{"compound": "hydroxylated monoclinic HfO2(-111) slab with a terminal OH density of 2.3 nm⁻² and a bridging OH density of 2.3 nm⁻²", "system": "inhibitor layer of aniline (bound by aniline + OH* → C6H6N* + H2O), simulation cell cross-section 1.31 nm²", "method": "HSE06-D3(BJ)//r²SCAN+rVV10", "remark": "r2SCAN+rVV10 missed its lab check on layers' densities and losses; the full layer is unfavourable at 200 °C and 100 Pa", "saturation coverage (until sites run out or further molecules gain over 0.5 eV less than the first) [molecules per nm²]": 4.6}
{"compound": "pristine Mo(110)", "system": "MoO2Cl2 adsorbed on a full inhibitor layer of benzenethiol (bound by PhSH → C6H5S* + ½ H2; 2.0 per nm²), less one molecule per cell,, 10 Pa gas pressure, 1.54 nm² cell", "method": "transition-state theory on rev-vdW-DF2//r²SCAN+rVV10", "remark": "not checked against measurements; with estimated vibrations", "log10 of the equilibrium fractional coverage by the intact molecule, ignoring reactions (400 °C)": 0.0}
{"compound": "pristine Cu(110)", "system": "RuO4 adsorbed, simulation cell cross-section 1.08 nm²", "method": "RPBE//r²SCAN+rVV10", "remark": "not checked against measurements", "molecular adsorption energy (negative if bound) [eV]": -1.61}
{"compound": "pristine W(110)", "system": "reaction [C6H6N]* + MoO2Cl2 → Cl* + [C6H6N]MoO2Cl* at a full inhibitor layer of aniline (bound by aniline → C6H6N* + ½ H2; 2.7 per nm²), 10 Pa gas pressure, 1.48 nm² cell", "method": "transition-state theory on r²SCAN+rVV10", "remark": "not checked against measurements; no saddle was found; the product can fall back, so it assumes a further step that takes 1 s; the products lie above the transition state; with estimated vibrations", "log10 of the net rate per site in s⁻¹, ignoring competing reactions (250 °C)": -21.0, "log10 of the net rate per site in s⁻¹, ignoring competing reactions (400 °C)": -16.3, "log10 of the net rate per site in s⁻¹, ignoring competing reactions (550 °C)": -13.3}